[DFT-r2SCAN] A15 SiW3, Al replacing Si (AlSi), 1 in every 8 substituted: length of lattice vector a = 4.921 Å, mean distance between the dopant and its 12 nearest neighbours = 2.767 Å, relative change in volume per atom = 0.428 %
[DFT-r2SCAN] NbAu2 (P6/mmm), Na substituting for Nb, 1 in 9: length of lattice vector a = 4.671 Å, lattice parameter c = 2.756 Å, mean distance between the dopant and its 14 nearest neighbours = 3.014 Å, relative change in volume per atom = 0.849 %